DFT results

[r²SCAN+U] Al4V2O9 (01-12) (P-3c1) (remark: with the H2O split): energy of adsorption of H2O at a metal or metalloid ion site = -1.58 eV, ΔΔE_ads(H2O − NH3) at a metal/metalloid ion site = -0.10 eV
[HSE06] zinc antimonite (P42/mbc): enthalpy of formation = -1.35 eV per atom
[r2SCAN] CeScSi (I4/mmm): enthalpy of formation = -0.65 eV per atom
[r²SCAN+D4] Y3ZnC3 (P4/mmm): enthalpy of formation = -0.29 eV per atom
[r²SCAN+rVV10] K2HgO2 (211) (I4/mmm): surface energy γ = 0.41 J/m²
[the study of a defect (r²SCAN+rVV10, against HSE06's band edges, with one trapped carrier's self-interaction removed)] Mg4TeSe2S (P-4m2), substitutional Ag on the Mg site: defect formation energy at mid-gap under the most favorable growth conditions = 0.68 eV
[r2SCAN] Bi3InS6 (P21/m): volumetric mass density = 5.79 g/cm3, signed distance to the hull of all other phases (positive above) = 41 meV/atom, cohesion energy = 3.15 eV per atom
[r2SCAN] SrNi3Ge2 (P63/mmc): shear modulus = 39 GPa, elastic modulus (E) = 104 GPa